r2SCAN gives Na3VO4·3H2O (R3) a K_0 of 47 GPa.

r2SCAN predicts that Ti4RhN3 (P63/mmc, hexagonal) has a K_0 of 251 GPa.

r2SCAN+U predicts that In5Fe4MnO15 (Cmcm, orthorhombic) has a K_0 of 186 GPa.

r2SCAN predicts that MnSr2O3 (Pca21, orthorhombic) has a K_0 of 88 GPa.

r2SCAN+U predicts that VMnAgSe4 (Imma, orthorhombic) has a K_0 of 62 GPa.

r2SCAN+rVV10 gives Bi2B9SeS8 (P-3m1, trigonal) a K_0 of 44 GPa.

r2SCAN+U predicts that V6BaO16 (P-1, triclinic) has a K_0 of 41 GPa.

r2SCAN gives ordered Rb0.5K1.5NaAlH6 (P-4m2, tetragonal) a K_0 of 29 GPa.